Computed values

Crystal  Space group  Theory  ⁷Li quadrupolar coupling constant [MHz]
lithium cesium molybdate  P3, trigonal  r²SCAN+U  0.383
Li₇NBr₄  Imm2, orthorhombic  r²SCAN+rVV10  0.745
Li₇CBr₃  P6/mmm, hexagonal  r²SCAN+rVV10  0.625
LaLiO₂  P4/mmm, tetragonal  r²SCAN+U  0.587